Task: estimate the r2SCAN-L result for ordered LiBr0.5I0.5 (I-42d, No. 122) (remark: doubtful: it includes the strain energy of another functional's geometry).
Answer: heat of formation -1.60 eV/atom

Q: What does PET-OMAD-S (machine-learned potential) give for a neutral Ta vacancy defect (16-fold site) in Ta6Ru7 intermetallic (R-3m, No. 166) (Ta-rich case, periodic cell with 52 atoms)?
A: The formation energy is 2.83 eV.

Q: What does MACE-MPA-0 (machine-learned potential) give for Ca3LaAl8 intermetallic (R3m, No. 160)?
A: The stiffness matrix element C44 is 41.76 GPa and the Poisson's ratio (Hill) is 0.218.

Q: What does PBEsol give for the (11-20) surface of Rh3Co4 (R3m) (3.9 Å film)?
A: The workfunction is 4.46 eV.